According to DD-PBE0 on HSE06 geometries, the complex formed by nitrogen replacing oxygen and zinc replacing aluminum (N(O)–Zn(Al)) in α-Al2O3 (space group R-3c, no. 167) (charge +1, spin 1/2, about C1 symmetry, nucleus: Al with 6 O at 1.83 to 1.99 Å, 2.87 Å from the atom with the most spin) (remark: this charge is never the stable one; the isotropic part lacks core polarization) has an a_iso(²⁷Al) of 14.0 MHz and an axial part b of the aluminum-27 hyperfine interaction (A∥ = A_iso + 2b) of 2.08 MHz.

At the PBEsol on HSE06 geometries level, Ge on Al's site next to a vacancy of N in wurtzite AlN (space group P63mc) (charge -1, spin 1/2, about Cs symmetry, nucleus: Al with 4 N at 1.89 to 1.90 Å, 3.27 Å from the atom with the most spin, mean of 2 alike) (remark: this charge is never the stable one; the isotropic part lacks core polarization) shows an a_iso(²⁷Al) of 19.0 MHz and an axial part b of the aluminum-27 hyperfine interaction (A∥ = A_iso + 2b) of 1.18 MHz.